DFT results

WC gives a (110) slab of Nb3 Ta1 (Fm-3m, No. 225) (11.7 Å thick) (remark: doubtful: it includes the strain energy of another functional's geometry) a surface energy of 2.38 J/m2.

PW91 gives a Cl_S center in a sheet of S1 Se1 W1 (substitution level 1/12) a computed widest gap near the Fermi level of 1.564 eV and a computed gap between filled and empty levels of 0.000 eV.

GGA-PBEsol gives a neutral N_C center in C1 N2 Nb3 (P-6m2, No. 187) (calculated in a cell of 24 atoms) a density of states within about 0.4 eV of the Fermi level of 0.344 states/eV per atom.

In experiments on SiO2 (amorphous), the ionisation energy is 9.4 eV. GGA-PBE predicts that the (001) surface of stishovite (SiO2) (P42/mnm) (6.7 Å film) has an ionization energy of 6.81 eV.

HSE06@PBE predicts that a (10-10) film of ZnO (about 11 Å thick) has an ionization energy of 7.36 eV.

MACE-MPA-0+D3(BJ) (machine-learned potential) predicts that Al4 As1 Ga2 P2 Sb3 (P1, No. 1) has a bulk modulus of 74 GPa.

As measured, CsI (Pm-3m) has an ionisation energy of 6.45 eV (photoelectric threshold). HSE06@PBE predicts that a (110) slab of CsCl-type cesium iodide (9.9 Å thick) has an ionization energy of 5.57 eV.

r²SCAN gives a two-dimensional crystal of O4 Sn3 Zn1 (Pmm2, No. 25) (2-layer stack) (remark: doubtful) an electron affinity of 3.62 eV.